Calculated properties

At the HSE06 hybrid DFT level, the (10-10) surface of Sc4Rh2NiGa in R-3m (6.5 Å film) (remark: doubtful: it includes the strain energy of another functional's geometry) shows a surface energy σ of 1.60 J m-2.